Calculated properties

Task: estimate the optB86b-vdW result for Re3SnGe2 in P6/mmm.
Answer: cell volume per atom 18.3 Å³/atom

Q: What does vdW-DF-cx give for NaLaZrO4 in P4/nmm?
A: The theoretical minimum direct energy gap is 3.437 eV.